Calculated properties

crystal, space group, system, functional, remark, result
MgAgAlSe3, "Cm, #8", "ordering with Cm symmetry, 57% of pairs unlike", GGA-PBEsol, doubtful: it relaxed to a cell whose proportions differ from the given one's by over 8%, energy measured from that of the Cm ordering with an unlike-pair fraction of 71% 56.14 meV per atom
ScTi2FeO6, "R3, #146", -, MS0, doubtful: it includes the strain energy of another functional's geometry, ΔHf -2.9 eV atom⁻¹